## WC-type NNb in No. 187
optB88-vdW results
electronic DOS in a window of about ±0.2 eV centered on the Fermi energy: 0.117 states/eV per atom

## hexagonal AgBSi in No. 194
LDA results
electronic DOS in a window of about ±0.2 eV centered on the Fermi energy: 0.149 states/eV per atom